Computed values

W_B in c-BAs was studied in DD-RSH-CAM, where its zero-phonon line (ZPL) for hole capture at q = -1 equals 1.02 eV, its relaxation energy E_rel (hole capture, initial charge -1) equals 0.10 eV, its mean energy of the phonons coupled to hole capture by a centre of charge -1 equals 37 meV, its lower bound on the electron–phonon coupling strength (Huang–Rhys S) for hole capture at defect charge -1 equals 2.7, its classical hole capture barrier (q = -1) equals 2.08 eV and its emission peak energy for radiative hole capture in charge state -1 equals 0.92 eV. *Nb(CO)2 → *Nb(CO) + *CO on the Si-terminated (10-12) facet of NbSi2 was studied in harmonic transition-state theory on r2SCAN+rVV10//rev-vdW-DF2 (remark: the same calculation in rev-vdW-DF2 missed its lab check on barriers; the surface itself rearranges; the barrier may be too low, as DFT didn't follow the whole path), where its log10 of the reverse rate constant in s⁻¹ at 300 °C, per site at unit coverages equals 6.5. Within LAK, K2Au3 intermetallic (#71) (r²SCAN geometry, a < b < c setting) is found to have a G/A (ballistic) across (111) of 0.318 ×10¹⁵ S/m². *Al(N(CH3)2)2(Me-amd) → *Al(N(CH3)2)2 + *Me-amd over Al3Sc(111) (Al/Sc-terminated) (Me-amd: N,N'-dimethylacetamidinate) was studied in rev-vdW-DF2 (remark: this method puts whole depositions too far uphill), where its reaction energy with each species adsorbed separately equals -0.31 eV. Within r2SCAN+rVV10, HNMe2 adsorbed on hydroxylated monoclinic HfO2(001), with 7.6 bridging OH per nm² (coverage 0.95 per nm², intact) is found to have a shortest interfacial N-Hf bond, adsorbate N to substrate Hf of 2.46 Å and a largest C-N bond length change upon adsorption of 0.023 Å. Within r2SCAN+rVV10 on rev-vdW-DF2 geometries, an ordered monolayer of the thiol C18H38S (R-SH → RS* + ½ H2, R = octadecyl) on pristine (100) facet of Cu (molecular coverage 3.94 nm⁻², 1 per periodic cell) (remark: not checked against measurements) is found to have a Φ_bare of 4.66 eV. Within ωB97M-V//ωB97X-D3(BJ), gaseous Bi(OMe)2 (name: dimethoxobismuth) (remark: not checked against measurements) is found to have a first vertical ionization energy of 7.66 eV, an adiabatic IP of 7.19 eV, a VEA of 1.24 eV, an adiabatic electron affinity EA_ad of 1.55 eV and a negative-ion vertical detachment energy of 1.65 eV. an adlayer of CH3C on Ir(211) (1.09 nm² cell) was studied in rev-vdW-DF2 (remark: a forced packing, past saturation), where its average formation energy per adsorbed species at 12.8 per square nanometre, relative to CH4 and H2 in the gas phase equals 2.10 eV. The etch step (*Ge)2(*SiH)GeH + H2O(g) + H2O(g) → (*Ge)2(*SiH)Ge(OH) + H2(g) + H2O(g) (H2O replacing H, with a second H2O as the proton's relay) on Si0.5Ge0.5(100)-(2×1) with its dimer atoms each bearing one H (1.22 nm² supercell) was studied in rev-vdW-DF2//r2SCAN+rVV10 (remark: r2SCAN+rVV10 missed its lab check on barriers; one random arrangement of the alloy), where its energy barrier from the adsorbed state equals 1.54 eV, its ETS relative to the separated reactants equals 1.01 eV, its reverse activation barrier relative to the adsorbed products equals 1.55 eV and its largest cumulative energy rise from any state to a later one on the reaction and desorption pathway equals 1.54 eV. polar orthorhombic (Pca21) Hf0.5Zr0.5O2 with Ga on 18.8% of the cation sites and compensating vacancies on 4.69% of the O sites (fully relaxed, single Hf13Zr13Ga6O61 SQS) was studied in DFT-LDA (remark: not checked against measurements), where its Hill bulk modulus, BH equals 186 GPa and its Hill-averaged shear modulus equals 82 GPa. the reaction SiHI3* → SiHI2* + I* on Si-terminated ZrSi2(021) (axes c < a < b) was studied in rev-vdW-DF2 (remark: not checked against measurements), where its reaction energy with each species adsorbed separately equals -1.78 eV. the ruthenium silicide Ru2Si (#62) (Ru excess of 0.2 at.%) was studied in PBEsol + transition-state theory with r2SCAN vibrations (remark: the same calculation in r2SCAN missed its lab check on diffusion in compounds; a lower path may exist), where its diffusion activation energy Q of Si along [010] for net transport, not tracer diffusion, at 300 °C equals 3.69 eV, its lg D of Si parallel to b at 100 °C, mass-transport diffusivity rather than tracer diffusivity, D in cm² s⁻¹ equals -51.4, its lg D of Si parallel to b at 300 °C, mass-transport diffusivity rather than tracer diffusivity, D in cm² s⁻¹ equals -34.0 and its lg D of Si parallel to b at 400 °C, mass-transport diffusivity rather than tracer diffusivity, D in cm² s⁻¹ equals -29.1. Within HISS, an Ga3≡N• dangling bond near the Si3N4/polar GaN interfaces (0.8 Å into the GaN from interface 2, the N face, (000-1), of GaN against Si3N4, total charge 0, reaction: N-H + H′2 → N-H′ + HH′) (remark: one path at one site in one model; an end point may not be fully relaxed; more than one step, with one saddle converged; the path dips below its start; not checked against measurements) is found to have an ETS − EIS of 1.06 eV. Within ωB97M-V//ωB97X-D3(BJ), the gas-phase dissociation In(CH2Ph)Cl2⁻ → In(CH2Ph)Cl⁻ + Cl (remark: not checked against measurements) is found to have a 0 K dissociation energy of 3.26 eV. Within r2SCAN+rVV10, a polar Pca2_1 Hf0.5Zr0.5O2(001) slab between the Mo faces of two MoN(0001) electrodes shorted together (8 cation planes thick, ordered alloy, NiAs-type MoN strained to fit the film, abrupt single-domain model, polarization counted from cubic fluorite, planes counted from the interface that the polarization points away from) (remark: not checked against measurements; the electrode is strained by up to 8.1%) is found to have a N(EF) in cation plane 7 of 0.0056 per eV per cation and a N(EF) in cation plane 8 of 0.15 per eV per cation. the reaction of the OH⁻ anion with In(OH)2(H2O)–SbH2 (model compound for InSb) that cleaves the In–Sb linkage in water (hydrolysis reaction, 3 additional explicit waters, etchant concentration 1 mol/L) was studied in r2SCAN-D4/SMD//B3LYP-D4 (remark: this method missed its lab check; the metal has fewer neighbors than in many solids, so may react far more easily than its film; the metal may hold too few waters; ωB97M-V's barriers on metals are below measured ones), where its Δ‡G at 25 °C (greatest increase from the reactants or any preceding local minimum) equals 114.9 kJ mol⁻¹ and its log10 of the pseudo-first-order Eyring rate constant per bond in s⁻¹ at 25 °C and 1 mol/L etchant equals -7.3. F_i in α-quartz SiO2 (lowest-energy structure taken separately for each charge) was studied in HSE06 hybrid DFT (remark: not checked against measurements), where its ΔEf (q = -1, EF = E_VBM) at a hydrostatic volume change ΔV/V0 = -1.5% equals 86 meV, its ΔEf (q = -1, EF = E_VBM) at a hydrostatic volume change ΔV/V0 = +1.5% equals -91 meV, its change in defect formation energy at +2% biaxial strain in the (001) plane for charge state -1, with the Fermi level at the VBM equals -242 meV, its strain-induced shift in formation energy for the lowest-energy defect orientation, uniaxial stress along [100], -1% strain, q = -1, EF = E_VBM equals 28 meV and its strain-induced shift in formation energy for the lowest-energy defect orientation, uniaxial stress along [100], +1% strain, q = -1, EF = E_VBM equals -118 meV. Within ωB97M-V//ωB97X-D3(BJ), the gas-phase dissociative ionization e⁻ + Mo(NtBu)2Br2 → Mo(NtBu)2Br + Br⁺ + 2 e⁻ (remark: not checked against measurements) is found to have a thermodynamic threshold energy at 0 K of 15.16 eV. copper interstitial in amorphous Y2Si2O7 (q = 0, average of the lowest-energy sites of the cells) was studied in r2SCAN+rVV10 on r2SCAN geometries (remark: not checked against measurements; a learned potential made the glass), where its solution energy with bulk copper as the reference state equals 2.72 eV and its E_sol (ref. free Cu atom) equals -1.41 eV. Within transition-state theory on RPBE//r2SCAN+rVV10, the etch step (*Si)2(*SiCl)SiCl + HCl(g) → (*Si)2SiCl2 + *SiHCl (HCl breaking the Si-Si dimer bond) on Si(100)-(2×1) surface with every surface dimer terminated by one Cl per atom (1.18 nm² supercell) (remark: r2SCAN+rVV10 missed its lab check on barriers; a lower path may exist) is found to have a log10 of the rate per empty site in s⁻¹ for gas-phase reactant at 1 Torr crossing the barrier at 25 °C of -36.3, a log10 of the rate per empty site in s⁻¹ for gas-phase reactant at 1 Torr crossing the barrier at 250 °C of -19.6 and a log10 of the rate per empty site in s⁻¹ for gas-phase reactant at 1 Torr crossing the barrier at 600 °C of -10.6. the aqueous cleavage of the Si-O bond of Si(CH3)3-OSi(OH)3 (a cluster model of a silylated oxide or low-k film) by HF2⁻ with NH4⁺ (adduct-free direct pathway, 1 M etchant as a preformed complex, 3 added explicit waters) was studied in ωB97M-V/SMD//B3LYP-D4 (remark: this method missed its lab check), where its gas-phase electronic contribution to ΔG‡ at 25 °C equals 142.6 kJ mol⁻¹, its implicit solvation contribution to the free energy barrier at 25 °C equals -113.3 kJ mol⁻¹, its zero-point energy contribution to the Gibbs free energy of activation at 25 °C equals 1.6 kJ mol⁻¹, its thermal enthalpy correction to ΔG‡ (excluding ZPE) at 25 °C equals 4.3 kJ mol⁻¹ and its entropic component of the activation free energy (−TΔS, 25 °C) equals 42.1 kJ mol⁻¹. Within PBEsol ΔSCF on r2SCAN geometries, the Ge_Si–P_Si center in β-Si3N4 (charge -1, atom: Ge with 4 N at 1.82 to 1.86 Å, part of the defect) (remark: such values missed their lab check) is found to have a Ge 2p binding energy minus that of germanium substituting for silicon in charge state 0 of -0.45 eV. Within TASK, an O vacancy near the interface of amorphous Al2O3 on amorphous InGaZnO4 (4.2 Å into the amorphous Al2O3 from interface 2, at a site bonded to 3 Al) (remark: one site in one model; not converged with the cell's size; a lower structure may be missing; the same calculation in HSE06 missed its lab check) is found to have a defect effective U parameter centered on charge state +1 of -1.96 eV. An In atom (bonded to 6 O at 2.09 to 2.34 Å) in amorphous InGaZnO4 (no defects, quench #6) was studied in r2SCAN meta-GGA (remark: such values missed their lab check, which had only other elements; a learned potential made the glass), where its ¹¹⁵In quadrupole coupling C_Q (eQV_zz/h) equals -182 MHz and its quadrupolar asymmetry equals 0.56. Within DD-RSH-CAM, Se_O in alpha-Al2O3 (remark: an unsure finite-size correction; the carriers may be the host's own; a charge may not be stable; the host's gap may be too wide) is found to have a charge-state transition level (+6/+5) referenced to the VBM of 1.43 eV and a charge-state transition level (+6/+5) under the CBM of 8.55 eV. TaMoN (P4/nmm) was studied in r2SCAN meta-GGA (remark: not checked against measurements; the lattice has imaginary phonons at 295 K in one or more functionals), where its open-sheet share of the Fermi surface area equals 94 % and its contribution of closed electron sheets to the total Fermi surface area equals 6 %. Within HSE06 ΔSCF on r2SCAN+rVV10 geometries, a C atom (in C6H19N2Si, which has no bond to the surface; bonded to 3 H and Si; C-Si 1.85 Å) of reacted SiMe2(NMe2)2 (turned into C6H19N2Si (with H from the slab, with no bond to the surface)) on hydroxylated (001) surface of anatase TiO2 with 4.7 terminal OH groups per nm² (areal coverage of 0.78 per square nanometer) (remark: not checked against measurements; the real surface's full reconstruction is left out; other products may be lower) is found to have a C 1s CLS (ref.: C bonded to 3 H and 1 Si in BDMADMS gas) of 0.92 eV. the (21-32) twin interface in Os (hcp) was studied in RPBE (remark: the same calculation in r2SCAN missed its lab check), where its grain-boundary energy, γGB equals 2.364 J m-2. Within r2SCAN+rVV10, the reaction Hf(OtBu)4 → C16H35HfO4* + H* (by C-H scission; Hf(OtBu)4 = tetrakis(tert-butoxo)hafnium) at a full inhibitor layer of trimethoxy(propyl)silane (bound by Si(nPr)(OMe)3 → SiC5H13O2* + CH2O* + ½ H2; 2.0 per nm²) on clean (110) surface of tungsten (surface cell area 1.48 nm²) (remark: not checked against measurements; the inhibitors move aside, over an unknown barrier) is found to have a ΔE, separated reactants → adsorbed products of 0.07 eV. Within binary-encounter-Bethe (BEB) theory on Hartree-Fock orbitals with an ωB97M-V threshold, gaseous SnMe3(NMe2) (name: (dimethylamido)trimethyltin) (remark: not checked against measurements) is found to have a maximum total electron-impact ionization cross section of 20.8 Å² and an E(σ_max) for electron-impact ionization of 71 eV. gaseous ZnH(CF3) (name: hydrido(trifluoromethyl)zinc) was studied in ωB97X-D3(BJ), where its Hirshfeld charge q(Zn) equals 0.48 e, its Hirshfeld charge q(H) equals -0.15 e and its sum of Hirshfeld atomic charges over the CF3 group equals -0.33 e. a pair of neutral Sc and Kr atoms in vacuum (best candidate found for the electronic ground state) was studied in scalar-relativistic r2SCAN, where its gap from the lowest to the next electron configuration found with the atoms 0.25 Å apart equals 0.02 eV, its gap from the lowest to the next electron configuration found with the atoms 0.3 Å apart equals 0.02 eV, its gap from the lowest to the next electron configuration found with the atoms 0.35 Å apart equals 0.10 eV, its gap from the lowest to the next electron configuration found with the atoms 0.7 Å apart equals 0.70 eV, its gap from the lowest to the next electron configuration found with the atoms 0.9 Å apart equals 0.08 eV and its gap from the lowest to the next electron configuration found with the atoms 1 Å apart equals 0.47 eV.